Calculated properties

| formula | functional | remark | migration barrier of the Ti_Al–V_Al complex in the [1-10] direction [eV] | migration barrier of the Ti_Al–V_Al complex in the [11-4] direction [eV] | Em of the Ti interstitial/interstitialcy along [1-10] [eV] | Em of the Ti interstitial/interstitialcy along [11-4] [eV] |
|---|---|---|---|---|---|---|
| Ti diffusion along the Σ9 (221)[1-10] symmetric tilt grain boundary in fcc Al | RPBE | the same calculation in r2SCAN missed its lab check | 1.13 | 1.13 | 0.63 | 0.94 |